PbMgBr₄ [P2/m, No. 10] by r2SCAN + SOC -> SOC-induced valence-band spin splitting 0.00 meV, spin-splitting parameter α of the valence band 0.00 eV Å, conduction band spin-splitting energy 0.00 meV, CB spin-splitting coefficient α 0.00 eV Å
antifluorite K₂O [Fm3̄m, No. 225] by r2SCAN + SOC -> SOC-induced valence-band spin splitting 0.00 meV, spin-splitting parameter α of the valence band 0.00 eV Å, conduction band spin-splitting energy 0.00 meV, CB spin-splitting coefficient α 0.00 eV Å